## Gd2Au2GaAs (gadolinium gold gallium arsenide) (P-6m2, no. 187)
PBEsol results
density: 11.18 g/cm^3
mean nearest-neighbor separation: 2.737 Å
unit-cell edge length a: 4.404 Å
c lattice constant: 7.542 Å
⟨d⟩ from the As site to its 3 NNs: 2.543 Å

## GaNaSeTe (P-6m2, no. 187)
PBE+D3(BJ) results
remark: without LO-TO splitting
highest phonon wavenumber at q = 0 (without LO–TO splitting): 243 cm^-1

## manganese phosphorus trisulfide (C2/m, no. 12), +0.8% biaxial strain in the (001) plane
rev-vdW-DF2 results
maximum first-shell bond length around phosphorus: 2.207 Å
lattice strain Δd/d_0 of the (001) planes: -0.327 %

## HfSrCO (R3m, no. 160), -2.4% biaxial strain in the (0001) plane
HSE06@PBE results
theoretical minimum direct band gap: 1.573 eV

## Bi2AlFeO6 (bismuth aluminum iron oxide) (R3, no. 146), -1.5% uniaxial strain along [0001]
PBEsol results
remark: not the ground state
magnetization M: 0.50 Bohr magnetons per atom

## intermetallic Ca3Pb (Pm-3m, no. 221), -0.8% uniaxial strain along [001]
r2SCAN results
elastic strain energy: 0.382 meV atom⁻¹
uniaxial stress (+ tensile, − compressive): -0.479 GPa

## LiCs3BrICl2 (P4/mmm)
PBEsol results
remark: doubtful
hole effective mass (harmonic mean over directions): 1.108 m0

## GdBGeO5 (P31, no. 144)
PBE+U results
maximum local spin moment: 6.840 Bohr magnetons

## HfRuSi (hafnium ruthenium silicide) (P-62m, no. 189)
PET-OMat-S (machine-learned potential) results
formation energy per atom: -0.93 eV/atom

## W2MoIrO8 (tungsten molybdenum iridium oxide) (Cmm2, no. 35)
PW91 results
volume per atom: 11.3 Å³/atom

## kesterite ZnAg2SiSe4, +2% uniaxial strain along [100], other dimensions held
PBE results
remark: doubtful
hole effective mass (harmonic mean over directions): 0.891 m0

## Cs3Ca2Cl7 (I4/mmm), on the lattice of Rb3Ca2Cl7
mBJ results
remark: doubtful
hole effective mass (harmonic mean over directions): 3.073 m0

## zincblende manganese mononitride (F-43m, no. 216), -1% biaxial strain in the (110) plane
PET-OMat-S (machine-learned potential) results
volume per atom: 9.9 Å³/atom

## Cd2ZnO3 (cadmium zinc oxide) (P-6m2, no. 187)
PBEsol results
electronic DOS in a window of about ±0.4 eV centered on the Fermi energy: 0.151 states/eV per atom

## Ga2InPAs2 (P3m1, no. 156)
PBE+D3 results
formation energy per atom: -0.32 eV/atom

## intermetallic RuCoNi (Cm, no. 8), +2.4% biaxial strain in the (100) plane
PBEsol results
remark: doubtful
magnetization M: 0.60 Bohr magnetons per atom